Simulation summary

When ZrNbMn2Ge2 in No. 99 is calculated with PBEsol+DMFT, the largest lasting moment of a d shell in the paramagnet is 2.359 μB and the largest instantaneous moment of a d shell is 2.887 μB.
When Pt10NiPd in C2/m is calculated with PBEsol+DMFT, the largest lasting moment of a d shell in the paramagnet is 0.339 μB, the largest instantaneous moment of a d shell is 1.060 μB and the mass enhancement of the quasiparticles is 1.145.
We ran PBEsol+DMFT on Fe4IrGa5 in No. 123 and found that its largest lasting moment of a d shell in the paramagnet is 0.723 μB, its largest instantaneous moment of a d shell is 1.820 μB and its mass enhancement of the quasiparticles is 1.773.
When AgNi2IO6 in No. 146 is calculated with PBEsol+DMFT (remark: not the ground state), the largest lasting moment of a d shell in the paramagnet is 1.907 μB and the largest instantaneous moment of a d shell is 1.935 μB.